Computed values

Ti3Sn3N8 (titanium tin nitride) [P-6] / DFT (PBE) / energy of formation: -0.46 eV/atom
LaTiAsO6 [P312] / DFT (PBE) / energy of formation: -2.56 eV/atom
ReVS2Se2 [P-6m2] / PET-OMat-S (machine-learned potential) (remark: doubtful: it includes the strain energy of another functional's geometry) / energy of formation: -0.48 eV/atom
SMoO6 [P4/mbm] / r2SCAN meta-GGA / energy of formation: -1.00 eV/atom
LuScSi2O7 [C2] / SevenNet-0 (machine-learned potential) / energy of formation: -3.26 eV/atom
Mo4S3Se2Te3 [P3m1] / DFT-LDA (remark: doubtful: it includes the strain energy of another functional's geometry) / energy of formation: -0.63 eV/atom
PbNiCl4 (lead nickel chloride) [C2/m] / DFT (PBE) (remark: doubtful: it includes the strain energy of another functional's geometry) / energy of formation: -0.88 eV/atom
In2SSe2 [P-3m1] / PBEsol+D3(BJ) (remark: doubtful: it includes the strain energy of another functional's geometry) / energy of formation: -0.51 eV/atom
TiSi [Cmmm], started as Cmmm / MACE-MPA-0 (machine-learned potential) / energy of formation: -0.54 eV/atom; vs experiment: TiSi (Pnma): formation enthalpy = -164.6 kJ/mol (298 K)
CdMnGeO5 [C2/c] / PBE+U / energy of formation: -1.82 eV/atom
Ti2TaVSi4 (titanium tantalum vanadium silicide) [Pmmm] / DFT (PBE) (remark: doubtful: it includes the strain energy of another functional's geometry) / energy of formation: -0.40 eV/atom
HfW2MoS8 (hafnium tungsten molybdenum sulfide) [P-6m2] / DFT-LDA (remark: doubtful: it includes the strain energy of another functional's geometry) / energy of formation: -1.17 eV/atom
SnGe (tin germanide) [F-43m] / PW91 / energy of formation: 0.02 eV/atom
SnSi3O8 [R3m] / DFT-LDA / energy of formation: -2.65 eV/atom
WMoSe4 (tungsten molybdenum selenide) [P-6m2] / rev-vdW-DF2 / energy of formation: -0.62 eV/atom
Pb2ZnS3 (lead zinc sulfide) [I4/mmm] / DFT (PBE) / energy of formation: -0.47 eV/atom